ωB97X-D3(BJ) predicts that the homogeneous gas-phase protolytic reaction between Al(C2H5)(OH)2 and H2O producing Al(OH)3 and C2H6 has a reaction entropy at 298 K and 1 bar of -13.8 J/(mol K) and a zero-point contribution to the reaction enthalpy of 6.5 kJ/mol.
ωB97X-D3(BJ) gives the gas-phase protolysis Hf(OH)2F2 + H2O → Hf(OH)3F + HF a reaction entropy at 298 K and 1 bar of 2.7 J/(mol K) and a zero-point contribution to the reaction enthalpy of -5.1 kJ/mol.
ωB97X-D3(BJ) predicts that the gas-phase silylation Rh(acac)(cod) + SiHCl3 → Rh(SiCl3)(cod) + Hacac (Hacac: acetylacetone (enol), acac: acetylacetonate, cod: 1,5-cyclooctadiene) (remark: an atom bridges the metal and another atom in the product) has a reaction entropy at 298 K and 1 bar of 35.9 J/(mol K) and a zero-point contribution to the reaction enthalpy of 2.0 kJ/mol.
ωB97X-D3(BJ) predicts that the homogeneous gas-phase protolytic reaction between Ta(CH3)3Cl2 and CH3SH producing Ta(CH3S)(CH3)2Cl2 and CH4 has a reaction entropy at 298 K and 1 bar of -19.3 J/(mol K) and a zero-point contribution to the reaction enthalpy of 7.0 kJ/mol.
ωB97X-D3(BJ) predicts that the gas-phase ligand exchange WH2(O)Cl2 + SiH4 → WH3(O)Cl + SiH3Cl has a reaction entropy at 298 K and 1 bar of 16.0 J/(mol K) and a zero-point contribution to the reaction enthalpy of 2.4 kJ/mol.